PBEsol run on Cu2 Ni1 Pt1 (No. 139), manganese replacing nickel, 1-in-8 replacement finished: D(E) averaged from about 0.4 eV below to about 0.4 eV above E_F = 1.161 states/eV per atom, degree of spin polarisation around E_F = -4.33 %, total spin magnetic moment of the cell = 5.079 Bohr magnetons, maximum site-projected spin moment = 3.591 Bohr magnetons
WC run on Ba4 Bi1 Se2 (No. 141), lanthanum replacing barium, 1-in-16 replacement finished: D(E) averaged from about 0.4 eV below to about 0.4 eV above E_F = 0.666 states/eV per atom
r²SCAN+SOC run on Sc12GaAl3 (P4/mmm), neutral Sc vacancy (site 3 of 5), 32-atom cell finished: D(E) averaged from about 0.4 eV below to about 0.4 eV above E_F = 1.238 states/eV per atom
HSE06 run on MoPt2Cu (P4/mmm) finished: D(E) averaged from about 0.4 eV below to about 0.4 eV above E_F = 0.441 states/eV per atom
PBEsol run on Ti2 V5 W5 (No. 156), tantalum replacing vanadium (next to 2 Ti, 3 V and 9 W), 1-in-15 replacement finished: D(E) averaged from about 0.4 eV below to about 0.4 eV above E_F = 1.177 states/eV per atom
vdW-DF3-opt2 run on ordered W0.75Mo0.25 (No. 12) finished: D(E) averaged from about 0.4 eV below to about 0.4 eV above E_F = 0.538 states/eV per atom
r2SCAN run on hcp Ru (No. 194) finished: D(E) averaged from about 0.4 eV below to about 0.4 eV above E_F = 0.790 states/eV per atom
HISS run on Ca3Ir2Zn3 (Cmcm) finished: D(E) averaged from about 0.4 eV below to about 0.4 eV above E_F = 0.299 states/eV per atom
BEEF-vdW run on Mn2CoGe (F-43m), Si substituting for Ge, 1 in 8 (remark: doubtful: the run may have ended in a false, metastable or unconverged electronic or spin state) finished: D(E) averaged from about 0.4 eV below to about 0.4 eV above E_F = 1.323 states/eV per atom, degree of spin polarisation around E_F = -23.86 %, total spin magnetic moment of the cell = 51.46 Bohr magnetons, maximum site-projected spin moment = 2.858 Bohr magnetons
HISS run on La1 O4 Pd2 (No. 88), neutral vacancy on the lanthanum sublattice, 28-atom supercell finished: D(E) averaged from about 0.4 eV below to about 0.4 eV above E_F = 0.335 states/eV per atom
r²SCAN+D3(BJ)-ATM run on Br6 Cs2 Mo1 (No. 225) finished: D(E) averaged from about 0.4 eV below to about 0.4 eV above E_F = 0.430 states/eV per atom, degree of spin polarisation around E_F = 99.87 %, maximum site-projected spin moment = 1.706 Bohr magnetons
HISS run on W2Ir3Co3 (P-6m2), Rh substituting for Ir, 16.7% Rh finished: D(E) averaged from about 0.4 eV below to about 0.4 eV above E_F = 0.283 states/eV per atom, degree of spin polarisation around E_F = -7.70 %, total spin magnetic moment of the cell = 9.798 Bohr magnetons, maximum site-projected spin moment = 1.969 Bohr magnetons